First-principles data

When the (100) surface of SrSn₂Te₃ (strontium tin telluride) in Immm, orthorhombic (9.1 Å slab) is calculated with DFT-LDA, the electron affinity is 3.39 eV.